First-principles data

Ba4CuRe2O12 (C2/m) by r2SCAN -> electron effective mass along [010] 3.5 m_e